Calculated properties

crystal, symmetry, method, remark, result
HfRu3N4, C2/m, DFT (r2SCAN), -, V/N 10.3 Å³ per atom
Li2Cd2PSb, R3m, PET-OMat-S (machine-learned potential), -, minimum optical phonon frequency ω_min at the Γ point (imaginary modes negative) 41.33 cm-1
TaC, P-62m, DFT (LDA), -, density of states within about 0.2 eV of the Fermi energy 0.684 states/eV per atom
FeCd2Al3Ga3, P-62m, DFT (r2SCAN), -, net magnetic moment μ 0.15 μB/atom
Rh3PtAl4, Pmmm, SevenNet-0 (machine-learned potential), doubtful: it relaxed to a cell whose proportions differ from the given one's by over 8%; without LO-TO splitting, highest phonon wavenumber at q = 0 (without LO–TO splitting) 318 cm-1
V2Rh3, I4/mmm, rSCAN, -, density of states within about 0.2 eV of the Fermi energy 1.188 states/eV per atom
C10H8BCl2N2, P-1, r²SCAN+D3(BJ), -, formation energy per atom -0.23 eV per atom
TiRuPt2Si5, P3m1, DFT-PBEsol, -, reflectance R at λ = 589 nm 45.57 %; refractive index at a wavelength of 589 nm 3.312; Im(ñ) at 589 nm 2.397; Im(ñ) at 193 nm 2.604
ScAuPd, P4/mmm, WC, -, density of states within about 0.2 eV of the Fermi energy 0.589 states/eV per atom
Ta3Co4Ge2Si2, Immm, DFT-PBEsol, -, B_0 231 GPa
PbFe2Cl6, P-31m, PBEsol+DMFT, -, largest local d moment surviving at long times in the paramagnet 3.865 Bohr magnetons; maximum short-time (τ = 0) d-shell moment 3.884 Bohr magnetons
Au6In2Sn, C2/m, DFT (r2SCAN), -, unit cell dimension a 4.906 Å; lattice parameter b 17.03 Å; c 4.890 Å; mass per unit volume 14.09 g/cm^3; mean nearest-neighbour (NN) spacing 2.794 Å; lattice parameter β (conventional cell) 118.0 deg